Simulation summary

compound; space group; case; method; remark; result
reaction Sc(N(CH3)2)* → Sc* + N(CH3)2* on Sc/Si-terminated ScSi(010) (axes c < a < b); -; -; optB88-vdW//rev-vdW-DF2; this method puts whole depositions too far uphill; energy of reaction with all species adsorbed separately 0.84 eV
ferroelectric LiNbO3; #161; In_Nb; r2SCAN with HSE06 band edges; a further charge may be stable; most positive stable charge 0.00 e
S on Si's site with added H near the interface of pseudomorphic Si0.75Ge0.25 on Si(001); -; 3.4 Å into the Si from interface 1; r²SCAN; "one site in one model; shallow levels aren't counted"; "energetically favoured charge state with EF at the top of the Si0.75Ge0.25 valence band 1 e; q(EF = E_CBM), Si0.75Ge0.25 0.00 e"
InGaZnO4 (R3m) with B on 11.1% of the Zn sites (1.4×10²¹ cm⁻³); -; crystal with Ga and Zn in separate layers, periodic array of neutral dopants, at the undoped r2SCAN lattice, site symmetry m, no spin-orbit coupling; r²SCAN; "the same calculation in HSE06 missed its lab check; another form is close in energy, and other methods may prefer it"; "shift of the absorption onset to higher energy on filling the rigid bands of the undoped host with as many electrons 1.350 eV; rigid-band conductivity effective mass of the pure host at the same free-electron density 0.467 m0; bare plasma frequency ωp of the pristine host under rigid-band n-type doping to the same carrier density 2.01 eV"
In-substituted TiSi(210) (one Si replaced in the terminating Si/Ti plane); -; in the b < c < a setting; r2SCAN+rVV10 on rescaled rev-vdW-DF2 geometries; the same calculation in rev-vdW-DF2 missed its lab check on pure metals; "energy change on replacing one silicon atom with indium drawn from gaseous InH3 less 3/2 H2, the removed atom going to solid silicon -0.99 eV; ΔE_seg (this site minus the equivalent site at 5.0 Å depth) -1.24 eV"
gaseous Fe(NO)2; -; name: dinitrosyliron; binary-encounter-Bethe (BEB) theory on G0W0 levels//ωB97X-D3(BJ); "not checked against measurements; spin-contaminated"; "Maxwell-averaged electron ionisation rate coefficient ⟨σv⟩ at Te = 2 eV 3.4e-16 m³/s; Maxwell-averaged electron ionisation rate coefficient ⟨σv⟩ at Te = 3 eV 2.3e-15 m³/s; Maxwell-averaged electron ionisation rate coefficient ⟨σv⟩ at Te = 5 eV 1.3e-14 m³/s; Maxwell-averaged electron ionisation rate coefficient ⟨σv⟩ at Te = 10 eV 6.5e-14 m³/s"
gaseous GaBr3(thf); -; name: tribromo(tetrahydrofuran)gallium; G0W0@ωB97X-D3(BJ)//ωB97X-D3(BJ); not checked against measurements; "ionisation energy of occupied level 2, counted from the highest, degenerate levels grouped 10.4 eV; ionisation energy of occupied level 3, counted from the highest, degenerate levels grouped 10.6 eV; ionisation energy of occupied level 4, counted from the highest, degenerate levels grouped 10.8 eV; ionisation energy of occupied level 5, counted from the highest, degenerate levels grouped 11.6 eV; ionisation energy of occupied level 6, counted from the highest, degenerate levels grouped 11.9 eV; ionisation energy of occupied level 7, counted from the highest, degenerate levels grouped 12.1 eV"
amorphous indium gallium zinc oxide with an atomic ratio of In:Ga:Zn = 1:2:1; -; O atom (neighbours Ga at 2.00 Å (which has 6 O), Zn at 2.02 Å (4 O), In at 2.19 Å (6 O), In at 2.19 Å (5 O)), pristine structure from quench run 8, 1 eV line broadening, absolute energy scale set by the measured peak of ZnO; r2SCAN with a full core hole; "such values missed their lab check; a learned potential made the glass"; "O K-edge absorption onset at a cross section of 0.25 Mb 532.13 eV; center of gravity of the O K-edge absorption from 528 to 548 eV 538.34 eV; O K-edge NEXAFS peak position (1st of 4) 534.4 eV; energy position of oxygen K-edge XANES peak 2 of 4 538.2 eV; photon energy at the 3rd of 4 O K-edge absorption maxima 539.9 eV; energy of the 4th of 4 peaks in the oxygen K-edge X-ray absorption spectrum 546.2 eV"
w-AlN with 25% of the cation sites occupied by Mg and 25% by Hf (dopants in fully substituted c-axis columns); -; unstrained Al24Mg12Hf12N48 supercell; HSE; the same calculation in r2SCAN+rVV10 missed its lab check; "optical dielectric constant normal to the c-axis 4.72; high-frequency dielectric constant parallel to the c axis 5.04"
the reaction MoO2Br2* + H* → MoO2Br* + HBr* on Si-terminated tetragonal MoSi2(112) precovered with 7.3 H per nm²; -; 1.24 nm² cell; rev-vdW-DF2; "this method missed its lab check on clean surfaces' barriers; the surface itself rearranges; the layer rearranges into a higher form than its reference, and a lower one may exist; the clean surface's value is doubtful"; ΔETS relative to the clean surface (gas-phase reference for both) 0.52 eV
amorphous In-Zn oxide (In:Zn = 1:5); -; "O atom (neighbours Zn at 1.89 Å (which has 3 O), Zn at 1.89 Å (4 O), Zn at 1.90 Å (4 O); 3.46 Å from the defect) at an O vacancy with one H 2.2 Å away (charge -1; as H on metal; the missing O was bonded to 4 Zn; the metals nearest to the vacant site are Zn at 1.6 Å, Zn at 1.6 Å, Zn at 1.9 Å, Zn at 2.3 Å and Zn at 3.4 Å)"; r2SCAN ΔSCF; "not checked against measurements; a learned potential made the glass; it may ionize in a larger cell; metals trap two of the electrons, and in HSE06 such forms are almost never as stable as charge +1; without the cell's charged background, about 0.2 eV higher per unit of positive charge"; O 1s core-level binding energy shift relative to the O average in the defect-free film -0.69 eV
AlCl3F(a) → AlCl2F(a) + Cl(a) on RuAl(110)-Al/Ru; -; -; rev-vdW-DF2; this method missed its lab check; activation energy from the adsorbed reactant 0.18 eV